Computed values

ZrTaAlC (space group No. 186) by PBEsol (remark: doubtful: it includes the strain energy of another functional's geometry) -> energy difference ΔE with respect to the P-3m1 ordered configuration -40.32 meV/atom